First-principles data

r2SCAN+SOC gives CuAl3 (P-3m1) a density of states within about 0.4 eV of the Fermi level of 0.335 states/eV per atom.
PET-OMat-S (machine-learned potential) predicts that the (010) surface of Ag₂InSe₂S (Cc) (t_film = 12.5 Å) has a surface energy of 0.3 J/m².
GGA-PBEsol gives the (100) surface of In₂Ga₃Sb₅ (indium gallium antimonide) (I4̄m2) (t_film = 4.4 Å) a surface energy of 0.4 J/m².
SevenNet-l3i5 (machine-learned potential) predicts that BaSrTiSnO6 (F-43m) has a volume of 13 Å³ per atom.